FeRhCu₂ (I4̄m2)
functional: GGA-PBEsol
lowest zone-centre optic mode frequency (negative when imaginary): 165.8 cm-1

(101̄0) Pb₄Cd₂Se₅Te surface (P3̄m1), thickness t = 7.4 Å
functional: LAK
ionisation energy: 4.92 eV

(100) PrSn₂ surface (Cmmm), thickness t = 4.5 Å
functional: MACE-MPA-0 (machine-learned potential)
surface energy γ: 0.74 J m⁻²

Sc₃GaCN (P3̄m1), zinc atom occupying a gallium lattice site (Zn_Ga), 1 out of 6
functional: r²SCAN
near-Fermi-level density of states (DOS, window half-width ≈ 0.4 eV): 0.532 states/eV per atom